Calculated properties

Task: estimate the LDA result for calcium-doped HfO<sub>2</sub> in the polar Pca2_1 phase, Ca on 3.12% of cation sites with compensating V_O on 1.56% of O sites (one Hf<sub>31</sub>CaO<sub>63</sub> quasi-random supercell as a single-domain (111) film, equibiaxial strain of -3%, Voigt axes set with 1 on the long axis and 3 on the polarization vector counted from the fluorite structure) (remark: not checked against measurements).
Answer: elastic constant C44 93 GPa, elastic constant C55 98 GPa and elastic constant C66 137 GPa

Q: What does HSE06 on r2SCAN geometries give for the (111) CTB in gallium arsenide (F-43m) (rotation twin, n = 2×10²⁰ cm⁻³) (remark: not checked against measurements; the cell has little or no gap)?
A: The fault energy is 21.8 mJ/m².

Q: What does ωB97M-V/SMD//B3LYP-D4 with no outer waters give for the aqueous species TiO(OH)<sub>3</sub>⁻ (four-coordinate tetrahedral, total spin 0)?
A: The Wiberg bond order from Ti to oxo is 1.71 and the Wiberg bond order from Ti to hydroxide is 0.77.

Task: estimate the GGA-PBEsol result for Gd-substituted wurtzite AlN (16.7% cation-site substitution) ((0001) film, equibiaxial strain -2%, one SQS realization, cell contents Al<sub>40</sub>Gd<sub>8</sub>N<sub>48</sub>) (remark: not checked against measurements).
Answer: static permittivity perpendicular to c (at fixed strain) 9.79 and static permittivity along c (at fixed strain) 11.60

Q: What does r²SCAN give for HfO<sub>2</sub> + 3.12 at.% Mg (cation basis), orthorhombic Pbca, antipolar, with 1.56% of O sites empty to balance the dopant charge (σ = 0, single SQS configuration, Hf<sub>31</sub>MgO<sub>63</sub>) (remark: not checked against measurements)?
A: The shortest edge of the pseudocubic cell is 5.004 Å, the middle edge of the pseudocubic cell is 5.074 Å and the longest edge of the pseudocubic cell is 5.222 Å.

Task: estimate the r2SCAN+rVV10 result for MoOF4 adsorbed on bare TiN(100) (1.16 nm² cell).
Answer: change in the cell's dipole moment on adsorption (positive if its positive end points outward) -1.34 e Å, change in work function on adsorption 2.04 eV, zero-point correction to the adsorption energy 0.00 eV and harmonic entropy of adsorption (250 °C, 1 bar) -191 J/(mol K)

Task: estimate the binary-encounter-Bethe (BEB) theory on Hartree-Fock orbitals with an ωB97M-V threshold result for gaseous S(O)H2 (name: dihydridooxosulfur) (remark: not checked against measurements).
Answer: total electron-impact ionization cross section at 100 eV 5.28 Å², total electron-impact ionization cross section at 200 eV 4.31 Å², total electron-impact ionization cross section at 500 eV 2.58 Å² and total electron-impact ionization cross section at 1000 eV 1.57 Å²

Task: estimate the r2SCAN + transition-state theory with a kT/h prefactor result for a Si dangling bond (backed by two Si and one Ge, a centre of the Pb family) near the interface of SiO<sub>2</sub> on Si<sub>0.5</sub>Ge<sub>0.5</sub>(001) pseudomorphic to Si (0.9 Å into the Si0.5Ge0.5 from interface 1, total charge +1, reaction: Si-H + H on an anion → bare Si + H2) (remark: one path at one site in one model; the reactants have a lower arrangement; a lower spin state wasn't relaxed; the same calculation in HSE06 missed its lab check).
Answer: log10 of the zero-point-corrected forward rate per second (at 125 °C) 8.1 and log10 of the zero-point-corrected forward rate per second (at 400 °C) 10.3

Q: What does CCSD(T)//PBE0-D3(BJ) give for the gas-phase reaction MgF2 + NH3 → MgF(NH2) + HF (remark: not checked against measurements)?
A: The reaction enthalpy at 298 K is 113.2 kJ/mol.

Task: estimate the r2SCAN ΔSCF on r2SCAN+rVV10 geometries result for a Ga atom (bonded to 3 C, and to O of the surface) of intact adsorbed GaMe3 on hydroxylated (-111) surface of monoclinic HfO<sub>2</sub> with 2.3 terminal and 2.3 bridging OH groups per nm² (adsorbate coverage of 0.76 per nm²) (remark: its lab check passed, but had no case like this; its calibration, in a metal, may not carry over).
Answer: core-level Ga 2p3/2 binding energy (from the vacuum level of the adsorbate-free surface, calibrated to one measured line) 1121.27 eV

Task: estimate the DD-PBE0 result for O_i in a-Ga-Zn-O (Ga:Zn = 5:1) (at a site where it rests at charge 0 as a peroxide ion, with O bonded to Ga at 1.90 Å, and O bonded to Ga at 1.92 Å, Ga at 2.01 Å) (remark: a learned potential made the glass; not checked against measurements, and a related check on crystals missed; a single hole may be bound too weakly; one site in one model).
Answer: effective correlation energy U -0.90 eV

Q: What does r²SCAN give for a Ga–vacancy defect pair (Ga<sub>Si</sub>–Va<sub>C</sub>) in 4H-silicon carbide (P6<sub>3</sub>mc) (h site of Si, k site of C, net magnetization 1 μB in the 0 charge state and 0 μB in the -1 charge state, 0 charge state in a metastable structure) (remark: a lower electronic state was found; such values missed their lab check)?
A: The relaxation energy (charge 0, from the geometry of charge -1) is 0.61 eV, the Huang Rhys factor (charge 0, from the geometry of charge -1) is 18, the effective phonon energy (charge 0, along the 0/-1 configuration coordinate) is 30 meV, the relaxation energy (charge -1, from the geometry of charge 0) is 0.55 eV, the Huang Rhys factor (charge -1, from the geometry of charge 0) is 14 and the effective phonon energy (charge -1, along the 0/-1 configuration coordinate) is 34 meV.

Q: What does PBEsol ΔSCF on r2SCAN+rVV10 geometries give for a C atom (bonded to 3 H and N; C-N 1.48 Å; one of 7 alike) of intact adsorbed Hf(NMe2)4 on amorphous Si<sub>3</sub>N<sub>4</sub> surface with 4.3 NH<sub>2</sub> and 4.3 NH groups per nm² (adsorbate coverage of 0.86 per nm²) (remark: not checked against measurements; one small patch, and a learned potential made the glass; the surface is metastable, as it has a lower form; a bond of the surface opens)?
A: The core-level C 1s binding-energy shift (relative to C bonded to 3 H and N in gaseous Hf(NMe2)4) is -1.21 eV.

Q: What does rev-vdW-DF2 give for SiCl<sub>2</sub>CH<sub>3</sub>(ads) on Ru(0001)?
A: The shortest bond from adsorbate Si to surface Ru is 2.30 Å, the shortest bond from adsorbate Cl to surface Ru is 2.52 Å, the C-H bond length within the adsorbate is 1.10 Å, the C-Si bond length within the adsorbate is 1.87 Å and the Si-Cl bond length within the adsorbate is 2.22 Å.

Q: What does PBE0-D3(BJ)//ωB97X-D3(BJ) give for gaseous AsF2Cl (name: chlorodifluoroarsine) (remark: not checked against measurements)?
A: The adiabatic ionization energy is 11.35 eV, the adiabatic electron affinity is 1.27 eV and the anion vertical detachment energy is 3.47 eV.

Q: What does LAK + Boltzmann transport with a constant mean free path give for inverse perovskite Sc<sub>3</sub>InC (structure optimized with r2SCAN) (remark: not checked against measurements; its Fermi surface is small, so slight doping could change this greatly)?
A: The transverse orbital magnetoresistance Δρ/ρ (averaged over three axes, with field times mean free path at 100 T nm) is 4.7 %, the transverse orbital magnetoresistance Δρ/ρ (averaged over three axes, with field times mean free path at 1000 T nm) is 180 %, the longitudinal orbital magnetoresistance Δρ/ρ (averaged over three axes, with field times mean free path at 100 T nm) is 1.1 % and the longitudinal orbital magnetoresistance Δρ/ρ (averaged over three axes, with field times mean free path at 1000 T nm) is 11 %.

Q: What does r²SCAN give for the 10 O atoms (those within 4 Å of the defect) at interstitial H (charge -1; as H on metal; nearest metals Zn at 1.7 Å, Zn at 2.0 Å, Zn at 2.2 Å, Zn at 3.0 Å and Ga at 3.2 Å) in amorphous Ga-Zn oxide (Ga:Zn = 1:5) (remark: not checked against measurements; a learned potential made the glass; usually not the lowest form at this charge; without the cell's charged background, about 0.2 eV higher per unit of positive charge)?
A: The mean initial-state O 1s binding-energy shift (relative to the same atoms without the defect) is -0.23 eV.

Q: What does optB88-vdW//r2SCAN+rVV10 give for the reaction [C3H4F3S]* + MoO2Cl2 → Cl* + [C3H4F3S]MoO2Cl at a full inhibitor layer of CF3C2H4SH (bound by CF3C2H4SH + OH* → C3H4SF3* + H2O; 2.7 per nm²) on OH-terminated amorphous Al<sub>2</sub>O<sub>3</sub> (7.2 OH nm⁻²) (simulation cell cross-section 1.11 nm²) (remark: not checked against measurements; one patch of a glass that a learned potential made; the slab has a lower form)?
A: The reaction energy (from the separated reactants to the separated products) is 0.12 eV.

Task: estimate the CCSD(T)//ωB97X-D3(BJ) result for gaseous BH(NMe3) (name: hydrido(trimethylamine)boron) (remark: not checked against measurements; a ground state's spin is unsure).
Answer: vertical ionization energy 6.18 eV and adiabatic ionization energy 5.73 eV

Q: What does r2SCAN+SOC give for Pd<sub>3</sub>Ga<sub>7</sub> (Im-3m) (structure optimized with r2SCAN)?
A: The mean Fermi velocity is 9.64 ×10⁵ m/s.

Q: What does one-shot HSE06 on r2SCAN+rVV10 orbitals and geometries give for a vacuum-separated Hf<sub>0.5</sub>Zr<sub>0.5</sub>O<sub>2</sub> (110) slab containing 8 cation layers and constructed from the monoclinic structure (space group P21/c) (Hf and Zr planes interleaved one by one, 1×2 periodic cell, both faces bare) (remark: this method missed its lab check; the k-mesh can miss a band edge)?
A: The ionisation energy (from the bulk band edge, face with the higher vacuum level) is 6.89 eV and the ionisation energy (from the bulk band edge, face with the lower vacuum level) is 6.84 eV.

Task: estimate the PBEsol ΔSCF on r2SCAN+rVV10 geometries result for a Cl atom (in Cl4Mo; bonded to Mo, and to Ru of the surface; one of 2 alike) of reacted MoCl5 (split into Cl4Mo (on Al and Ru) and Cl (on Al and Ru)) on clean (110) surface of RuAl (adsorbate coverage of 1.00 per nm²) (remark: its lab check passed, but had no case like this; other products may be lower).
Answer: core-level Cl 2p3/2 binding energy (from the Fermi level, calibrated to one measured line) 198.60 eV

Task: estimate the r²SCAN result for the N_O defect in a-In-Ga-Zn-O with a cation ratio of In:Ga:Zn = 2:1:3 (charge 0, with N bonded to Ga at 1.93 Å, Zn at 2.00 Å, Zn at 2.04 Å, Zn at 2.05 Å) (remark: a learned potential made the glass).
Answer: Bader charge of that N -1.23 e

Task: estimate the ωB97X-D3(BJ) result for gaseous NbF5(CO) (name: carbonylpentafluoroniobium).
Answer: largest F-Nb-F angle 157 degrees